{"formula": "Mg2Cu9In", "sg": "R-3m, No. 166", "xc": "r2SCAN", "DOS at the Fermi level [per eV per atom]": 0.36}
{"formula": "TiMn2Pt3", "sg": "Cmmm, No. 65", "xc": "r2SCAN", "DOS at the Fermi level [per eV per atom]": 0.47}
{"formula": "Zr4NbZn3", "sg": "P4/mmm, No. 123", "xc": "r2SCAN", "DOS at the Fermi level [per eV per atom]": 0.76}
{"formula": "Y2FeGa3", "sg": "P63/mmc", "xc": "r2SCAN", "DOS at the Fermi level [per eV per atom]": 0.53}
{"formula": "Sr11Sb10", "sg": "I4/mmm, No. 139", "xc": "r²SCAN+rVV10", "DOS at the Fermi level [per eV per atom]": 0.31}
{"formula": "La6Cu5Ga", "sg": "Cmmm, No. 65", "xc": "r2SCAN", "DOS at the Fermi level [per eV per atom]": 0.71}
{"formula": "Ta5RhIr4", "sg": "P4/mmm, No. 123", "xc": "r2SCAN", "DOS at the Fermi level [per eV per atom]": 0.69}
{"formula": "Sc4AgGa2Al", "sg": "R-3m, No. 166", "xc": "r2SCAN", "DOS at the Fermi level [per eV per atom]": 0.70}
{"formula": "Ti7Bi4", "sg": "C2/m, No. 12", "xc": "r2SCAN", "DOS at the Fermi level [per eV per atom]": 0.61}
{"formula": "La8Bi5As", "sg": "I-4", "xc": "r²SCAN+rVV10", "DOS at the Fermi level [per eV per atom]": 0.91}
{"formula": "ZnGa6Al12", "sg": "R-3", "xc": "r2SCAN", "DOS at the Fermi level [per eV per atom]": 0.36}
{"formula": "YCuIn", "sg": "Pmma, No. 51", "xc": "r2SCAN", "DOS at the Fermi level [per eV per atom]": 0.49}
{"formula": "La3Fe7Ga2", "sg": "R-3m, No. 166", "xc": "r2SCAN", "DOS at the Fermi level [per eV per atom]": 0.61}
{"formula": "FeNi14P", "sg": "P4/mmm, No. 123", "xc": "r2SCAN", "DOS at the Fermi level [per eV per atom]": 1.13}
{"formula": "CsAg2ReBr8", "sg": "P-1, No. 2", "xc": "r²SCAN+rVV10", "DOS at the Fermi level [per eV per atom]": 0.35}
{"formula": "Sc3CoRu2Ga3", "sg": "P-62m, No. 189", "xc": "r2SCAN", "DOS at the Fermi level [per eV per atom]": 0.63}
{"formula": "LaNiCuAs2", "sg": "I-4m2, No. 119", "xc": "r2SCAN", "DOS at the Fermi level [per eV per atom]": 0.50}
{"formula": "Zn4In2Ga5", "sg": "P-1", "xc": "r2SCAN", "DOS at the Fermi level [per eV per atom]": 0.32}
{"formula": "SrTiTaIr2", "sg": "I-4m2, No. 119", "xc": "r2SCAN", "DOS at the Fermi level [per eV per atom]": 0.69}
{"formula": "Y2CoPt", "sg": "Amm2", "xc": "r2SCAN", "DOS at the Fermi level [per eV per atom]": 0.79}
{"formula": "TmNiO3", "sg": "Pnma", "xc": "r²SCAN+U", "DOS at the Fermi level [per eV per atom]": 0.13}
{"formula": "V4AlC2S", "sg": "P-6m2, No. 187", "xc": "r2SCAN", "DOS at the Fermi level [per eV per atom]": 0.65}
{"formula": "Y3ScIn2", "sg": "Cmmm", "xc": "r2SCAN", "DOS at the Fermi level [per eV per atom]": 0.74}
{"formula": "CuAu6Al3", "sg": "P21/m, No. 11", "xc": "r2SCAN", "DOS at the Fermi level [per eV per atom]": 0.26}
{"formula": "Mg2ScSe3", "sg": "C2/m, No. 12", "xc": "r2SCAN", "DOS at the Fermi level [per eV per atom]": 0.16}
{"formula": "TiVMoRh", "sg": "P4mm, No. 99", "xc": "r2SCAN", "DOS at the Fermi level [per eV per atom]": 0.39}
{"formula": "Ni6SnSi", "sg": "P4/mmm", "xc": "r2SCAN", "DOS at the Fermi level [per eV per atom]": 0.48}
{"formula": "YNiIn5", "sg": "P4/mmm, No. 123", "xc": "r2SCAN", "DOS at the Fermi level [per eV per atom]": 0.43}
{"formula": "Zr5ZnIn3", "sg": "P63/mcm, No. 193", "xc": "r2SCAN", "DOS at the Fermi level [per eV per atom]": 0.72}
{"formula": "ordered Ag2Te0.5Se2.5", "sg": "I4/m, No. 87", "xc": "r2SCAN", "DOS at the Fermi level [per eV per atom]": 0.45}
{"formula": "Ca3PtGa3", "sg": "C2/m", "xc": "r2SCAN", "DOS at the Fermi level [per eV per atom]": 0.62}
{"formula": "CaSn7", "sg": "Fm-3m, No. 225", "xc": "r2SCAN", "DOS at the Fermi level [per eV per atom]": 0.36}